Computed values

According to r2SCAN+rVV10, the etch step (*CH2)2(*O)SiF + HF(g) + H2O(g) → (*CH2)2SiF2 + *OH + H2O(g) (HF breaking the Si-O back bond, with H2O as the proton's relay; CH2 in place of two of the site's O neighbours) on α-cristobalite SiO2(101) with 4.9 single silanols per nm² (1.63 nm² cell) has a highest occupied level of the slab (before the step, relative to vacuum) of -7.67 eV, a lowest unoccupied level of the slab (before the step, relative to vacuum) of -1.38 eV, a highest occupied level of the slab (after the step, with any gaseous product gone, relative to vacuum) of -7.82 eV and a lowest unoccupied level of the slab (after the step, with any gaseous product gone, relative to vacuum) of -1.48 eV.
According to r2SCAN+rVV10, the etch step (*Ge)SiH2F + HF(g) → *GeH + SiH2F2(g) (HF breaking the last Si-Ge back bond) on Ge(111), with one H on each top Ge atom (1.25 nm² cell) (remark: its k-points omit Γ, so the gap may be too wide) has a highest occupied level of the slab (before the step, relative to vacuum) of -4.78 eV, a lowest unoccupied level of the slab (before the step, relative to vacuum) of -3.30 eV and a highest occupied level of the slab (after the step, with any gaseous product gone, relative to vacuum) of -4.69 eV.
At the r2SCAN+rVV10 level, the reaction O-H* + Si2Cl6 → O-Si(SiCl3)Cl2* + HCl (first ligand exchange; SiCl3 = trichlorosilyl) on 4H-polytype SiC(0001) carrying one OH on every surface Si atom (simulation box cross-sectional area: 0.98 nm2) (remark: on the hexagonally stacked one of this polytype's two terraces) shows a highest occupied level of the slab (before the step, relative to vacuum) of -5.80 eV, a lowest unoccupied level of the slab (before the step, relative to vacuum) of -3.02 eV, a highest occupied level of the slab (after the step, with any gaseous product gone, relative to vacuum) of -6.44 eV and a lowest unoccupied level of the slab (after the step, with any gaseous product gone, relative to vacuum) of -3.67 eV.
According to r2SCAN+rVV10, a neutral S atom on C's site in hydrogen-covered (11-20) surface of 4H-SiC (simulation box cross-sectional area: 1.07 nm2) (remark: its k-points omit Γ, so the gap may be too wide; the dopant has lost some of that site's bonds) has a highest occupied level of the slab (with S in the top atomic layer, relative to vacuum) of -4.22 eV, a lowest unoccupied level of the slab (with S in the top atomic layer, relative to vacuum) of -1.91 eV, a highest occupied level of the slab (with S in the top atomic layer, without that site's H, relative to vacuum) of -3.57 eV and a lowest unoccupied level of the slab (with S in the top atomic layer, without that site's H, relative to vacuum) of -2.51 eV.
At the r2SCAN+rVV10 level, the reaction O-H* + AlCl3 → O-AlCl2* + HCl (first ligand exchange) on hydroxylated m-ZrO2(-111) (2.3 terminal OH, 2.3 bridging OH and 2.3 H2O nm⁻²) (simulation box cross-sectional area: 1.33 nm2) shows a highest occupied level of the slab (before the step, relative to vacuum) of -6.65 eV and a lowest unoccupied level of the slab (before the step, relative to vacuum) of -2.17 eV.
At the r2SCAN+rVV10 level, the reaction N-H* + BF3 → N-BF2* + HF (first ligand exchange) on β-Si3N4(0001) with 6.0 NH2 and 6.0 NH per nm² (1.50 nm² cell) shows a highest occupied level of the slab (before the step, relative to vacuum) of -4.24 eV, a lowest unoccupied level of the slab (before the step, relative to vacuum) of -0.53 eV and a change in the cell's outward dipole (at the transition state, from the surface before the step) of -0.62 e Å.
According to r2SCAN+rVV10, the reaction O-H* + SnCl4 → O-SnCl3* + HCl (first ligand exchange) on hydroxylated m-HfO2(-111) with 2.3 terminal and 2.3 bridging OH per nm² (simulation box cross-sectional area: 1.31 nm2) has a highest occupied level of the slab (before the step, relative to vacuum) of -7.02 eV, a lowest unoccupied level of the slab (before the step, relative to vacuum) of -2.18 eV, a highest occupied level of the slab (after the step, with any gaseous product gone, relative to vacuum) of -7.61 eV and a lowest unoccupied level of the slab (after the step, with any gaseous product gone, relative to vacuum) of -3.59 eV.
According to r2SCAN+rVV10, the etch step *La + *OH + HCl(g) → *La-Cl + H2O(g) (HCl turning OH into H2O) on hydroxylated hexagonal La2O3(0001), with 10.0 OH per nm² (simulation box with 1.20 nm² in-plane area) (remark: the surface has many forms, and lower ones may exist; the surface is metastable, as it has a lower form) has a highest occupied level of the slab (before the step, relative to vacuum) of -4.61 eV, a lowest unoccupied level of the slab (before the step, relative to vacuum) of -0.85 eV, a highest occupied level of the slab (after the step, with any gaseous product gone, relative to vacuum) of -4.85 eV and a lowest unoccupied level of the slab (after the step, with any gaseous product gone, relative to vacuum) of -0.92 eV.